r2SCAN meta-GGA run on am-InGaZnO4, O atom (bonded to 2 In, 1 Ga and 1 Zn; 3.69 Å from the defect) at interstitial H (charge -1; as a hydroxyl; nearest metals Zn at 2.4 Å, Ga at 2.7 Å, In at 2.8 Å, In at 2.9 Å and Zn at 3.3 Å) (remark: not checked against measurements; a learned potential made the glass; metals trap two of the electrons, and in HSE06 such forms are almost never as stable as charge +1; includes a lasting rearrangement of the glass; without the cell's charged background, about 0.2 eV higher per unit of positive charge; with the core hole its sign may differ) finished: initial-state O 1s core-level binding energy shift relative to the O average in the defect-free film = 0.55 eV, O 1s BE shift (initial state only, same atom, defective minus pristine) = 0.20 eV
r2SCAN meta-GGA run on amorphous ternary oxide containing gallium and zinc in a mole ratio of 2 to 1, O atom (bonded to 2 Ga and 1 Zn; 3.88 Å from the defect) at interstitial H (charge +1; as a hydroxyl; nearest metals Zn at 2.2 Å, Zn at 2.4 Å, Zn at 2.5 Å, Ga at 2.7 Å and Zn at 2.9 Å) (remark: not checked against measurements; a learned potential made the glass; without the cell's charged background, about 0.2 eV higher per unit of positive charge; with the core hole its sign may differ) finished: initial-state O 1s core-level binding energy shift relative to the O average in the defect-free film = -0.06 eV, O 1s BE shift (initial state only, same atom, defective minus pristine) = 0.09 eV